First-principles data

According to r²SCAN, Ti2VIr2B2 in Cmmm has a density of 11.04 g/cm³, an energy above the lowest-energy combination of other phases of 97 meV atom⁻¹, a cohesion energy of 6.67 eV/atom and a N(EF) of 0.55 per eV per atom.
According to r²SCAN, Y4N2S3 in C2/m has a V/N of 21.2 Å³ per atom.